Simulation summary

Formula	Space group	System	Method	Remark	Density of states within about 0.4 eV of the Fermi level [states/eV per atom]	Spin polarisation near the Fermi level [%]	Largest spin moment on one atom [μB]
Co₉FePt₂	No. 156	(112̄0) plane strained biaxially by +3%, remaining dimensions unchanged	hybrid DFT (HSE06)	doubtful: the cells may be in different spin or electronic states, so their differences needn't come from the stated change	0.287	-18.37	3.190